Relaxed structures from a DFT study of an In dangling bond (backed by two P and one O) near the interface of Al2O3 on In-terminated InP(001)

They can include metastable forms and reference structures, such as a clean host or a free molecule. Learned potentials proposed many of the starting structures, and made any amorphous part.

A reaction's end (Al58H4In56O99P48), relaxed in r2SCAN:
265
Lattice="11.8136 0 0 0 11.8136 0 0.3338 0.4991 31.6408" pbc="T T T"
In 0.444 0.044 0.148
In 8.998 3.04 0.17
In 11.493 6.324 0.192
O 7.784 10.887 0.151
In 5.877 0.246 0.344
In 2.728 3.107 0.295
In 8.805 9.227 0.865
In 2.962 9.087 0.998
P 4.499 4.644 1.485
P 7.447 1.742 1.712
P 10.299 4.644 1.698
P 1.366 7.415 1.841
P 7.27 7.437 1.763
P 1.481 1.604 1.893
P 10.584 10.7 1.865
P 4.579 10.636 2.023
In 5.923 3.232 3.117
In 8.953 0.283 3.203
In 11.798 3.18 3.205
In 3.061 6.013 3.161
In 8.832 6.071 3.244
In 0.036 9.075 3.321
In 2.993 0.248 3.412
In 5.959 8.978 3.357
P 4.542 1.755 4.731
P 1.547 4.597 4.676
P 7.368 4.619 4.734
P 4.407 7.535 4.748
P 10.348 7.55 4.716
P 7.497 10.54 4.685
P 10.357 1.742 4.759
P 1.531 10.518 4.813
In 5.994 0.2 6.164
In 11.838 0.23 6.204
In 3.009 3.162 6.206
In 8.868 3.179 6.224
In 0.068 6.095 6.158
In 5.934 6.106 6.219
In 8.921 9.065 6.202
In 2.997 9.044 6.26
P 1.529 1.687 7.68
P 7.427 1.672 7.7
P 4.465 4.635 7.701
P 10.389 4.647 7.668
P 1.504 7.567 7.697
P 7.422 7.602 7.674
P 10.382 10.546 7.684
P 4.503 10.552 7.67
In 3.009 0.207 9.147
In 8.921 6.135 9.139
In 8.915 0.204 9.168
In 5.953 3.163 9.162
In 11.859 3.164 9.15
In 2.996 6.109 9.167
In 5.958 9.076 9.163
In 11.85 9.066 9.157
P 4.472 1.693 10.636
P 10.4 1.679 10.642
P 1.5 4.658 10.639
P 7.444 4.659 10.618
P 4.491 7.574 10.635
P 10.391 7.587 10.649
P 7.438 10.541 10.645
P 1.508 10.556 10.624
In 5.986 0.244 12.1
In 11.86 0.202 12.148
In 2.986 3.185 12.085
In 8.935 3.196 12.085
In 5.989 6.124 12.132
In 2.967 9.04 12.056
In 8.909 9.056 12.114
In 11.858 6.119 12.152
P 4.466 10.521 13.467
P 7.463 1.75 13.562
P 1.5 1.758 13.584
P 4.482 4.634 13.574
P 10.396 4.624 13.634
P 1.517 7.619 13.622
P 7.495 7.563 13.639
P 10.349 10.531 13.614
In 3.037 12.042 14.897
In 3.005 6.099 15.041
In 5.992 9.152 14.959
In 8.919 0.281 15.06
In 5.943 3.16 15.065
In 11.768 9.011 15.116
In 11.844 3.172 15.173
In 8.951 6.056 15.171
P 4.635 1.455 16.444
P 4.614 7.566 16.434
P 1.416 10.723 16.36
P 7.282 10.751 16.459
P 7.425 4.556 16.639
P 1.565 4.684 16.588
P 10.405 1.629 16.657
P 10.491 7.432 16.739
In 2.976 9.102 17.438
In 8.819 9.107 17.539
In 3.042 2.918 17.65
In 6.323 6.42 17.962
In 0.333 0.408 18.173
In 8.84 2.973 18.165
O 1.489 7.937 18.349
In 6.039 0.333 18.448
In 0.47 6.149 18.453
O 7.294 8.098 18.601
O 1.5 2.011 18.781
O 7.766 1.388 19.141
O 4.427 3.3 19.151
H 9.607 4.047 19.284
O 2.658 10.139 19.294
O 8.601 10.234 19.354
O 4.3 0.666 19.749
O 3.351 5.973 19.661
Al 1.294 8.986 19.732
O 5.611 10.231 19.802
O 0.675 4.58 19.905
Al 7.12 9.285 19.917
Al 4.572 4.807 19.992
O 6.051 5.807 19.967
O 11.397 9.328 19.976
O 11.521 11.772 20.097
Al 1.092 2.901 20.235
Al 10.077 10.646 20.317
Al 3.954 10.829 20.311
O 11.703 6.932 20.619
Al 4.351 2.215 20.737
Al 7.932 1.406 20.951
O 11.378 2.454 21.006
O 6.221 2.165 21.121
Al 3.051 6.789 21.137
O 2.237 8.312 21.086
O 2.565 2.915 21.224
O 9.498 0.44 21.329
Al 0.409 5.481 21.39
O 7.127 8.224 21.385
Al 6.167 6.703 21.535
Al 10.936 8.324 21.489
O 4.719 4.003 21.583
O 9.54 9.534 21.601
O 8.499 3.049 21.694
Al 11.342 0.781 21.784
O 3.15 10.632 21.974
Al 10.224 3.247 22.133
Al 6.662 3.666 22.118
O 2.074 5.63 22.128
O 4.503 6.892 22.134
O 7.271 11.944 22.136
O 4.24 1.157 22.334
O 10.886 4.878 22.396
O 1.204 0.894 22.539
Al 3.03 4.057 22.586
O 6.883 5.43 22.554
O 9.833 7.375 22.631
Al 2.127 9.239 22.611
Al 8.441 8.56 22.679
O 0.308 9.047 22.668
Al 5.916 1.062 22.802
Al 8.916 11.513 23.011
Al 2.817 12.116 22.983
O 10.811 11.459 23.206
O 10.929 2.303 23.459
O 6.453 2.672 23.57
Al 10.208 6.008 23.647
O 1.573 3.711 23.765
O 2.847 8.087 23.777
Al 0.984 2.027 23.946
O 4.109 4.727 23.873
O 8.513 9.975 23.859
Al 3.783 6.548 23.972
O 7.582 7.696 24.026
Al 11.736 10.213 23.971
O 8.772 1.102 24.167
O 1.754 10.327 24.223
Al 7.183 6.01 24.251
O 8.891 5.183 24.45
O 2.749 1.216 24.527
O 6.092 0.431 24.569
O 11.679 6.343 24.601
Al 7.269 1.738 24.804
Al 1.143 5.087 24.875
O 5.281 6.838 24.854
Al 10.238 1.642 25.109
Al 2.369 8.969 25.239
Al 8.146 8.95 25.292
O 12.025 1.41 25.407
Al 5.004 4.531 25.378
O 6.74 4.755 25.425
O 2.578 5.944 25.389
O 10.967 9.559 25.412
O 6.336 9.563 25.57
O 9.42 7.586 25.765
Al 8.477 4.131 25.91
Al 11.334 7.753 25.876
Al 3.66 1.378 26.031
O 10.177 3.32 26.003
Al 5.385 8.163 26.047
Al 6.052 11.237 26.031
O 4.594 2.936 26.132
O 7.785 2.5 26.248
O 3.705 8.757 26.346
O 1.218 8.306 26.376
O 9.713 0.471 26.509
O 1.021 4.27 26.464
O 4.54 11.809 26.727
O 8.568 9.73 26.895
Al 10.247 10.517 26.887
Al 0.724 0.963 26.987
O 4.485 5.306 26.999
Al 2.601 5.082 27.146
O 11.075 6.531 27.216
O 6.561 7.449 27.226
O 12.054 11.159 27.236
O 2.366 1.441 27.282
Al 11.396 3.591 27.267
Al 9.307 6.652 27.253
O 6.91 12.09 27.368
O 8.624 5.055 27.45
Al 8.399 1.28 27.599
Al 2.58 8.083 27.732
Al 4.804 3.633 27.876
O 11.553 1.991 28.067
O 1.917 6.42 28.116
Al 5.559 6.321 28.246
Al 7.651 8.885 28.259
O 3.074 3.783 28.374
O 10.79 9.438 28.433
O 4.155 7.543 28.501
Al 5.367 12.123 28.498
O 6.146 4.61 28.645
Al 12.075 6.138 28.58
O 6.063 9.689 28.587
O 4.877 2.071 28.663
O 8.829 7.496 28.67
O 8.563 2.676 28.756
O 11.684 4.428 28.85
O 1.989 9.505 28.849
Al 0.405 10.358 28.773
Al 3.039 1.884 28.906
Al 7.881 4.252 28.916
O 9.198 12.127 29.063
O 3.652 11.921 29.279
Al 10.655 1.219 29.427
Al 5.166 8.555 29.55
Al 9.996 8.414 29.694
O 11.476 7.13 29.825
O 8.448 9.569 29.786
O 6.114 7.089 29.907
O 11.821 11.724 29.891
Al 3.01 10.493 29.965
Al 8.009 11.241 30.044
O 6.417 12.032 29.967
O 1.864 2.222 30.224
Al 0.585 3.487 30.212
H 4.977 2.362 30.425
H 3.189 6.671 30.434
O 8.126 4.823 30.617
O 10.936 2.462 30.738
O 4.176 9.38 30.697
H 3.149 6.607 31.175
O 1.289 4.688 31.272
O 4.77 2.342 31.383
O 10.337 8.45 31.447
O 2.107 10.817 31.427
In 6.764 6.177 31.628

A reaction's end (Al58H4In56O99P48), relaxed in HSE06:
265
Lattice="11.8136 0 0 0 11.8136 0 0.3338 0.4991 31.6408" pbc="T T T"
In 6.46 5.754 0.014
In 0.509 0.146 0.075
O 7.942 10.895 0.068
In 8.961 3.068 0.21
In 11.447 6.332 0.169
In 2.608 3.534 0.28
In 6.131 0.125 0.421
In 8.945 9.288 0.911
In 2.967 9.122 0.988
P 4.597 4.736 1.631
P 10.284 4.683 1.734
P 7.531 1.742 1.845
P 1.576 1.761 1.794
P 1.401 7.417 1.827
P 7.351 7.525 1.78
P 10.692 10.787 1.895
P 4.599 10.675 2.011
In 0.034 3.233 3.2
In 5.995 3.266 3.216
In 3.109 6.102 3.244
In 9.068 0.315 3.301
In 8.864 6.13 3.286
In 0.105 9.106 3.324
In 3.033 0.365 3.364
In 6.005 9.037 3.366
P 1.58 4.649 4.7
P 10.4 7.608 4.735
P 7.541 10.584 4.717
P 4.572 1.794 4.771
P 10.454 1.807 4.807
P 7.43 4.679 4.796
P 4.467 7.62 4.794
P 1.6 10.596 4.781
In 6.034 0.241 6.193
In 0.098 0.265 6.228
In 3.036 3.211 6.232
In 0.107 6.147 6.182
In 8.961 9.104 6.227
In 8.934 3.23 6.26
In 5.972 6.159 6.257
In 3.04 9.132 6.273
P 1.573 1.73 7.712
P 7.471 1.721 7.712
P 4.496 4.683 7.719
P 10.439 4.702 7.702
P 1.548 7.633 7.699
P 7.465 7.647 7.705
P 4.543 10.607 7.705
P 10.427 10.593 7.694
In 8.951 0.243 9.178
In 3.046 0.252 9.18
In 5.984 3.204 9.174
In 11.894 3.203 9.175
In 3.022 6.16 9.176
In 8.953 6.173 9.166
In 5.99 9.115 9.185
In 11.881 9.108 9.17
P 7.47 4.696 10.633
P 4.517 7.615 10.649
P 1.535 10.595 10.639
P 4.506 1.739 10.653
P 10.426 1.719 10.655
P 1.534 4.703 10.651
P 10.421 7.632 10.663
P 7.47 10.584 10.656
In 6.007 0.276 12.11
In 3.008 3.22 12.098
In 8.951 3.224 12.096
In 6.006 6.155 12.141
In 2.986 9.072 12.069
In 8.928 9.09 12.125
In 11.88 0.237 12.157
In 11.88 6.154 12.16
P 4.481 10.557 13.474
P 1.518 1.788 13.592
P 7.477 1.778 13.571
P 4.5 4.666 13.582
P 10.411 4.659 13.631
P 7.507 7.597 13.643
P 1.534 7.651 13.63
P 10.367 10.565 13.617
In 3.044 0.25 14.909
In 3.014 6.122 15.044
In 5.993 9.174 14.963
In 8.92 0.295 15.061
In 5.952 3.185 15.069
In 11.778 9.043 15.118
In 11.847 3.201 15.166
In 8.964 6.086 15.168
P 4.641 1.483 16.447
P 4.61 7.592 16.435
P 1.421 10.748 16.373
P 7.284 10.766 16.46
P 10.399 1.66 16.64
P 7.435 4.585 16.63
P 1.572 4.701 16.584
P 10.499 7.459 16.729
In 2.958 9.108 17.446
In 8.805 9.106 17.531
In 3.03 2.926 17.651
In 6.31 6.425 17.96
In 0.301 0.439 18.162
In 8.818 2.972 18.157
In 6.028 0.337 18.447
O 1.478 7.946 18.358
In 0.485 6.153 18.458
O 7.283 8.099 18.586
O 1.482 2.027 18.769
O 7.742 1.395 19.138
O 4.398 3.305 19.157
H 9.571 4.031 19.293
O 2.671 10.12 19.305
O 8.603 10.216 19.345
O 4.297 0.661 19.746
O 3.309 5.963 19.681
Al 1.295 8.987 19.748
O 5.615 10.24 19.799
O 0.645 4.579 19.902
Al 7.114 9.279 19.907
Al 4.538 4.806 20.005
O 6.008 5.814 19.954
O 11.406 9.335 20.003
O 11.486 11.782 20.072
Al 1.075 2.903 20.231
Al 10.068 10.636 20.318
Al 3.956 10.827 20.318
O 11.685 6.925 20.616
Al 4.335 2.213 20.735
Al 7.913 1.403 20.95
O 11.363 2.449 20.998
O 6.202 2.164 21.118
O 2.224 8.305 21.101
O 2.545 2.908 21.222
Al 3.02 6.776 21.157
O 9.476 0.429 21.326
Al 0.376 5.473 21.39
O 7.103 8.21 21.369
Al 6.141 6.692 21.531
Al 10.924 8.317 21.491
O 4.694 3.993 21.588
O 9.521 9.517 21.59
O 8.479 3.04 21.691
Al 11.318 0.778 21.784
O 3.137 10.625 21.98
Al 10.204 3.233 22.123
Al 6.64 3.651 22.122
O 2.039 5.617 22.138
O 4.479 6.868 22.139
O 7.25 11.94 22.128
O 4.225 1.146 22.326
O 10.855 4.865 22.396
O 1.185 0.879 22.534
O 6.856 5.416 22.544
Al 3.002 4.047 22.586
O 9.808 7.363 22.617
Al 2.111 9.232 22.626
Al 8.418 8.543 22.662
O 0.292 9.027 22.677
Al 5.898 1.048 22.8
Al 8.896 11.497 22.996
Al 2.802 12.115 22.972
O 10.793 11.436 23.191
O 10.91 2.272 23.436
O 6.432 2.649 23.566
Al 10.167 6.002 23.643
O 1.545 3.692 23.755
O 2.834 8.071 23.781
O 8.482 9.958 23.837
Al 0.96 2.01 23.939
O 4.08 4.706 23.881
Al 3.762 6.528 23.978
O 7.549 7.684 24.005
Al 11.713 10.194 23.97
O 8.752 1.088 24.144
Al 7.144 6.001 24.245
O 1.728 10.295 24.231
O 8.851 5.18 24.447
O 2.729 1.195 24.523
O 6.073 0.409 24.575
O 11.642 6.337 24.587
Al 7.251 1.711 24.791
Al 1.104 5.08 24.848
O 5.258 6.827 24.855
Al 10.208 1.625 25.093
Al 2.337 8.934 25.244
Al 8.113 8.938 25.271
O 11.995 1.405 25.399
Al 4.974 4.496 25.384
O 6.705 4.736 25.41
O 2.539 5.927 25.374
O 10.935 9.545 25.407
O 6.299 9.547 25.571
O 9.379 7.574 25.746
Al 8.436 4.116 25.901
Al 11.295 7.745 25.866
Al 3.629 1.352 26.037
O 10.133 3.303 25.971
Al 6.03 11.223 26.049
O 4.58 2.9 26.142
Al 5.349 8.148 26.053
O 7.755 2.48 26.229
O 0.962 4.266 26.427
O 1.181 8.287 26.377
O 3.666 8.721 26.361
O 9.67 0.454 26.477
O 4.521 11.8 26.748
O 8.525 9.713 26.874
Al 10.204 10.508 26.878
Al 0.679 0.954 26.983
O 4.44 5.283 26.995
Al 2.545 5.065 27.113
Al 11.348 3.576 27.23
O 11.031 6.529 27.196
Al 9.267 6.633 27.231
O 6.504 7.425 27.238
O 12.001 11.156 27.235
O 2.33 1.389 27.279
O 8.588 5.036 27.442
O 6.879 12.08 27.392
Al 8.371 1.279 27.579
Al 2.535 8.057 27.744
Al 4.752 3.618 27.876
O 11.492 1.984 28.041
O 1.864 6.393 28.105
Al 7.594 8.851 28.228
O 2.998 3.726 28.275
Al 5.501 6.299 28.261
O 10.747 9.435 28.42
O 4.095 7.504 28.532
Al 5.336 12.095 28.527
O 6.107 4.599 28.635
Al 12.019 6.126 28.561
O 8.785 7.473 28.645
O 6.002 9.656 28.553
O 4.848 2.071 28.722
O 8.505 2.665 28.743
O 11.616 4.419 28.802
Al 0.353 10.362 28.773
Al 2.97 1.903 28.901
Al 7.844 4.244 28.926
O 1.939 9.507 28.852
O 9.181 12.117 29.014
O 3.617 11.935 29.303
Al 10.617 1.221 29.421
Al 5.117 8.536 29.539
Al 9.949 8.404 29.664
O 8.397 9.53 29.738
O 11.4 7.106 29.806
O 6.066 7.08 29.931
O 11.771 11.72 29.901
Al 2.971 10.491 29.956
Al 8.015 11.202 29.975
O 6.395 11.923 30.002
H 5.511 2.361 30.136
O 1.709 2.194 30.153
Al 0.488 3.502 30.18
H 3.944 3.963 30.52
O 8.106 4.838 30.633
O 10.852 2.489 30.726
O 4.124 9.361 30.684
O 5.904 2.526 31.044
O 1.092 4.798 31.214
H 5.429 3.281 31.407
O 10.347 8.495 31.41
O 2.108 10.855 31.434

A reaction's end (Al58H4In56O99P48), relaxed in HSE06:
265
Lattice="11.8136 0 0 0 11.8136 0 0.3338 0.4991 31.6408" pbc="T T T"
In 0.486 0.072 0.108
O 7.776 10.884 0.143
In 9.015 3.064 0.163
In 11.423 6.468 0.232
In 5.888 0.262 0.347
In 2.777 3.127 0.364
In 8.817 9.278 0.903
In 2.969 9.114 0.987
P 4.532 4.664 1.532
P 7.47 1.755 1.711
P 10.33 4.67 1.682
P 7.305 7.45 1.773
P 1.499 1.597 1.903
P 1.375 7.454 1.86
P 10.613 10.736 1.875
P 4.592 10.645 2.027
In 5.956 3.235 3.138
In 8.972 0.303 3.215
In 11.824 3.195 3.196
In 3.066 6.035 3.178
In 8.858 6.075 3.253
In 0.045 9.109 3.345
In 3.009 0.251 3.423
In 5.975 8.988 3.356
P 4.556 1.763 4.738
P 1.556 4.612 4.682
P 7.393 4.631 4.745
P 10.362 7.565 4.723
P 7.508 10.554 4.688
P 10.378 1.767 4.76
P 4.424 7.553 4.753
P 1.548 10.536 4.833
In 6.006 0.21 6.171
In 11.85 0.25 6.21
In 3.022 3.174 6.207
In 8.888 3.19 6.234
In 0.078 6.109 6.165
In 5.948 6.117 6.22
In 8.929 9.077 6.205
In 3.012 9.054 6.27
P 1.541 1.704 7.684
P 7.441 1.683 7.701
P 4.478 4.647 7.7
P 10.403 4.661 7.675
P 1.517 7.577 7.701
P 7.433 7.612 7.677
P 4.515 10.563 7.677
P 10.392 10.56 7.683
In 3.018 0.217 9.148
In 8.928 6.144 9.142
In 8.925 0.213 9.169
In 5.963 3.172 9.16
In 11.87 3.176 9.155
In 3.007 6.117 9.169
In 5.968 9.084 9.165
In 11.859 9.079 9.154
P 4.481 1.703 10.632
P 10.408 1.69 10.641
P 1.513 4.667 10.641
P 7.452 4.667 10.618
P 4.499 7.584 10.636
P 10.399 7.599 10.645
P 1.517 10.565 10.623
P 7.447 10.55 10.644
In 11.868 0.212 12.142
In 5.989 0.25 12.094
In 2.994 3.188 12.085
In 8.939 3.2 12.083
In 5.994 6.13 12.129
In 11.866 6.131 12.145
In 2.974 9.048 12.055
In 8.914 9.063 12.111
P 4.469 10.532 13.465
P 1.508 1.76 13.583
P 7.465 1.753 13.557
P 4.488 4.639 13.569
P 10.401 4.635 13.621
P 1.523 7.626 13.618
P 7.497 7.571 13.633
P 10.356 10.538 13.603
In 3.04 12.045 14.903
In 8.915 0.275 15.047
In 3.009 6.101 15.032
In 5.989 9.154 14.952
In 5.946 3.164 15.059
In 11.773 9.024 15.106
In 11.846 3.184 15.155
In 8.958 6.065 15.159
P 4.639 1.464 16.443
P 4.61 7.57 16.425
P 1.417 10.728 16.365
P 7.282 10.748 16.452
P 10.398 1.642 16.627
P 7.428 4.567 16.623
P 1.57 4.683 16.58
P 10.497 7.441 16.721
In 2.964 9.093 17.434
In 8.807 9.092 17.523
In 3.039 2.916 17.652
In 6.314 6.415 17.957
In 0.31 0.434 18.149
In 8.823 2.961 18.143
In 6.041 0.325 18.444
O 1.488 7.931 18.354
In 0.484 6.143 18.452
O 7.287 8.088 18.587
O 1.492 2.016 18.773
O 7.756 1.384 19.134
O 4.41 3.297 19.156
H 9.588 4.018 19.274
O 2.69 10.108 19.294
O 8.618 10.203 19.339
O 4.313 0.655 19.746
O 3.338 5.961 19.676
Al 1.312 8.977 19.741
O 5.633 10.233 19.802
O 0.663 4.57 19.901
Al 7.13 9.269 19.909
Al 4.558 4.798 20.004
O 6.032 5.802 19.956
O 11.426 9.328 20.003
O 11.501 11.772 20.059
Al 1.093 2.896 20.236
Al 10.084 10.623 20.312
Al 3.971 10.82 20.312
O 11.699 6.917 20.612
Al 4.355 2.208 20.737
Al 7.936 1.399 20.946
O 11.382 2.441 21.01
O 6.225 2.161 21.116
O 2.242 8.301 21.097
O 2.564 2.906 21.227
Al 3.044 6.774 21.151
O 9.497 0.42 21.32
Al 0.399 5.469 21.387
O 7.126 8.202 21.374
Al 6.162 6.686 21.53
Al 10.945 8.309 21.491
O 4.716 3.988 21.588
O 9.539 9.502 21.583
O 8.505 3.035 21.688
Al 11.341 0.76 21.765
O 3.148 10.627 21.971
Al 10.226 3.231 22.134
Al 6.666 3.65 22.117
O 2.062 5.616 22.132
O 4.502 6.873 22.136
O 7.279 11.945 22.134
O 4.25 1.143 22.327
O 10.882 4.865 22.397
O 1.199 0.883 22.531
O 6.884 5.414 22.545
Al 3.022 4.048 22.591
O 9.837 7.359 22.633
Al 2.128 9.232 22.618
Al 8.443 8.537 22.667
O 0.311 9.021 22.677
Al 5.925 1.055 22.799
Al 8.923 11.5 23.002
Al 2.818 12.12 22.968
O 10.818 11.432 23.177
O 10.925 2.3 23.467
O 6.468 2.654 23.563
Al 10.205 5.995 23.652
O 1.568 3.698 23.769
O 2.85 8.074 23.776
O 8.512 9.955 23.838
Al 0.971 2.016 23.938
O 4.1 4.721 23.875
Al 3.778 6.536 23.974
O 7.577 7.68 24.018
Al 11.733 10.193 23.966
O 8.789 1.078 24.167
Al 7.187 5.991 24.244
O 1.748 10.301 24.222
O 2.746 1.207 24.514
O 8.885 5.172 24.452
O 6.107 0.419 24.565
O 11.668 6.324 24.616
Al 7.286 1.719 24.791
Al 1.14 5.074 24.878
O 5.269 6.82 24.866
Al 10.233 1.648 25.123
Al 2.359 8.944 25.236
Al 8.142 8.94 25.278
O 12.017 1.404 25.403
Al 4.989 4.55 25.391
O 6.731 4.749 25.422
O 2.571 5.931 25.393
O 10.962 9.549 25.41
O 6.328 9.555 25.569
O 9.412 7.576 25.767
Al 8.47 4.128 25.92
Al 11.323 7.741 25.885
Al 3.655 1.383 26.021
O 10.174 3.325 26.019
Al 5.374 8.156 26.049
Al 6.055 11.234 26.032
O 4.575 2.947 26.137
O 7.796 2.489 26.229
O 3.692 8.741 26.347
O 1.208 8.292 26.374
O 9.709 0.471 26.518
O 1.01 4.268 26.467
O 4.547 11.823 26.715
O 8.559 9.729 26.873
Al 10.24 10.515 26.876
Al 0.711 0.962 26.983
O 4.463 5.305 27.017
Al 2.578 5.075 27.158
O 11.06 6.535 27.24
O 6.535 7.45 27.238
O 12.042 11.16 27.234
O 2.357 1.424 27.265
Al 11.394 3.594 27.28
Al 9.293 6.654 27.261
O 6.909 12.088 27.373
O 8.602 5.062 27.456
Al 8.394 1.288 27.603
Al 2.566 8.074 27.732
Al 4.776 3.63 27.883
O 11.545 1.99 28.065
O 1.896 6.419 28.125
Al 7.63 8.897 28.238
Al 5.535 6.321 28.258
O 3.046 3.766 28.375
O 10.779 9.441 28.418
O 4.135 7.541 28.513
Al 5.365 12.126 28.495
Al 12.059 6.14 28.608
O 6.043 9.691 28.58
O 4.856 2.069 28.672
O 8.521 2.689 28.746
O 6.118 4.613 28.654
O 8.805 7.509 28.666
O 1.971 9.501 28.845
Al 0.391 10.359 28.766
Al 3.024 1.855 28.891
Al 7.852 4.26 28.922
O 11.702 4.422 28.865
O 9.188 12.155 29.076
O 3.655 11.899 29.254
Al 10.661 1.215 29.432
Al 5.155 8.555 29.544
Al 9.963 8.446 29.676
O 8.43 9.589 29.749
O 6.091 7.089 29.922
O 11.442 7.127 29.853
Al 3.005 10.482 29.948
O 11.798 11.704 29.897
Al 7.999 11.254 30.037
O 6.407 12.04 29.975
O 1.822 2.121 30.186
Al 0.625 3.455 30.207
H 4.945 2.361 30.434
H 3.198 6.693 30.485
O 8.106 4.825 30.628
O 10.934 2.47 30.734
O 4.166 9.375 30.693
H 3.12 6.6 31.221
O 1.385 4.598 31.272
O 4.768 2.351 31.394
O 10.321 8.53 31.424
O 2.114 10.822 31.412
In 6.761 6.196 31.636
